Calculated properties

Formula; System; Method; Remark; In 3d core-level binding energy shift relative to the In average in the defect-free film [eV]
amorphous InGaZnO4; "In atom (with a share of the trapped electrons; neighbours O at 2.06, 2.10, 2.20 and 2.35 Å; nearest metal Ga at 2.63 Å; 2.16 Å from the defect) at an O vacancy (charge 0; the missing O was bonded to 1 In and 2 Ga; nearest metals Ga at 1.9 Å, In at 2.2 Å, Ga at 3.0 Å, In at 3.0 Å and Zn at 3.5 Å)"; HSE06 ΔSCF on r2SCAN geometries; "not checked against measurements; a learned potential made the glass; includes a lasting rearrangement of the glass"; -0.45